First-principles data

According to HSE06, a slab model of the (110) surface of Bi3SbS6 (about 8 Å thick, orientation given in the ordered crystal's axes, with tellurium in place of the outermost sulfur) has a theoretical smallest direct gap of 1.036 eV.

At the PBEsol level, aluminum on the thallium site in tetragonal Tl2PdBr2Cl4 [I4/mmm, no. 139] (site fraction 1/8) shows a substitution energy of -0.40 eV.

At the r2SCAN level, platinum on the copper site (site 3 of 4) in rhombohedral Cu3Ni [R-3m, no. 166] (4.17% Pt-doped) shows a density of states within about 0.4 eV of the Fermi level of 0.614 states/eV per atom.

According to r2SCAN, neutral antisite platinum on the indium sublattice in hexagonal In2PtHf6 [P-62m, no. 189] (supercell of 27 atoms) has a mean outward shift of the defect site's first shell of neighbours of -0.082 Å and a largest shift of a host atom of 0.287 Å.

According to HSEsol, orthorhombic Pt3Fe2 [Fdd2, no. 43] has a theoretical band gap of 0.00 eV.

At the r2SCAN level, the neutral boron interstitial in monoclinic Nb2Hf2CN3 [P2/m, no. 10] (32-atom supercell, referenced to the pure elements) shows a formation energy of 3.03 eV.

At the HSE06 level, a nickel substitutional in body-centered tetragonal indium (site fraction 1/32) shows a density of states within about 0.4 eV of the Fermi level of 0.412 states/eV per atom.

According to HISS, the (100) surface of tetragonal CuAg2SbTe4 [I-42m, no. 121] (d_slab = 15.5 Å) (remark: doubtful: it includes the strain energy of another functional's geometry) has a surface energy of 0.42 J/m².

At the PET-OMat-S (machine-learned potential) level, Sc substituting for Ti in TiTaWAl [F-43m] (1 in 8) shows a substitution energy of 0.31 eV.

At the HSE06 level, hafnium on the zirconium site in tetragonal SnPt6Zr [P4/mmm, no. 123] (site fraction 1/4) shows a density of states within about 0.4 eV of the Fermi level of 0.223 states/eV per atom.

At the MS0 level, scandium on the tin site (site 2 of 2) in rhombohedral tin disulfide (SnS2) [R-3m, no. 166] (site fraction 1/12) (remark: doubtful: it includes the strain energy of another functional's geometry) shows a substitution energy of -2.37 eV.

At the r2SCAN level, the (001) surface of PdCuSn [I4/mmm] (13.5 Å film) shows a work function of 4.63 eV.

According to optB88-vdW, a neutral Se-on-Te antisite (site 7 of 7) in HgZn7SeTe7 [Pm] (32-atom cell, from the pure elements) (remark: doubtful: it includes the strain energy of another functional's geometry) has a formation energy of -0.44 eV.

At the r2SCAN level, monoclinic Zr8C2SO [C2/m, no. 12] shows a bulk modulus of 136 GPa.

At the r2SCAN level, palladium on the indium site in D019 InNi3 (site fraction 1/6) shows a lattice constant a of 5.257 Å, a lattice constant c of 4.184 Å, a mean distance from the doped site to its 12 nearest neighbours of 2.592 Å and a change in volume per atom of -1.137 %.

According to PET-MAD-S 1.6+D3(BJ) (machine-learned potential), cubic TlFrCl3 [Fm-3m, no. 225] has a shear modulus (Hill average) of 9.72 GPa, a Young's modulus (Hill average) of 25.99 GPa, an elastic constant C11 of 50.30 GPa, an elastic constant C12 of 14.62 GPa, an elastic constant C44 of 6.32 GPa and a Poisson's ratio (Hill average) of 0.337.

According to LDA, a neutral vacancy on the indium sublattice (next to 3 Ca, 6 In and 3 Pd) in monoclinic In4PdCa [P21/m, no. 11] (supercell of 24 atoms) has a density of states within about 0.4 eV of the Fermi level of 0.445 states/eV per atom.

According to r2SCAN+SOC, neutral antisite niobium on the tantalum sublattice (site 1 of 2) in hexagonal V3NbTa2N6 [P-6, no. 174] (36-atom supercell, referenced to the pure elements) (remark: doubtful: it includes the strain energy of another functional's geometry) has a formation energy of 0.10 eV.

At the PBEsol level, monoclinic La4Br5Cl [C2/m, no. 12] (remark: without LO-TO splitting) shows a highest zone-center phonon frequency of 310 cm⁻¹.

According to LDA, the (010) surface of NiCu2Sn4 [C2/m] (10.3 Å film) (remark: doubtful: it includes the strain energy of another functional's geometry) has a surface energy of 1.02 J/m².

According to PBEsol, orthorhombic AuLa2 [Pnma, no. 62] has a formation energy of -0.54 eV per atom.

At the SCAN+rVV10 level, the (100) surface of ZrPd2Au [I4/mmm] (8.1 Å film) (remark: doubtful: it includes the strain energy of another functional's geometry) shows a surface energy of 2.24 J/m².

At the r2SCAN+D3(BJ)-ATM+SOC level, a neutral vacancy on the tantalum sublattice (site 1 of 2) in triclinic Nb5Ta3P8 [P1, no. 1] (32-atom supercell, referenced to the pure elements) (remark: doubtful: it includes the strain energy of another functional's geometry) shows a formation energy of 4.78 eV.

According to PBEsol, tetragonal Hf7C2N5 [I4/mmm, no. 139] has a bulk modulus of 273 GPa.